cubic CsPbCl3 in Pm-3m by DFT (PBE) (remark: doubtful: it includes the strain energy of another functional's geometry) → formation energy from the elements -1.6 eV atom⁻¹
dhcp Co by PBE+SOC → net spin moment 1.6 μB per atom; vs measured: Co (fcc, Fm-3m): saturation moment per atom 1.75 μB (0 K)
CdHg4S5 in I-4m2, #119, under uniaxial strain of +3% in the [110] direction by DFT (PBE) → lattice constant a 4.277 angstrom, length of lattice vector c 29.50 angstrom, mass density 6.622 g cm⁻³, mean nearest-neighbour distance 2.595 angstrom, shortest S–X distance (X in the first shell) 2.579 angstrom, maximum first-shell S–neighbour separation r_max 2.603 angstrom
TaMoSe4 in P2/m, #10, at 1.5 GPa by rev-vdW-DF2 → volume per atom 20 Å^3/atom
TaGeSi in P3212, #153 by DFT (PBE) → volume per atom 16 Å^3/atom
B4SbN3 in P-43m, #215 by DFT (PBEsol) → density of states N(E) averaged over approximately E_F ± 0.2 eV 0.082 states/eV per atom
CuSi4 in Ccce, #68 by PET-OMAD-S (machine-learned potential) → formation energy from the elements 0.2 eV atom⁻¹
Ba2RuNbO6 in P4/mmm, +3% uniaxial strain along [110], other dimensions held by HSE03 → net spin moment 0.1 μB per atom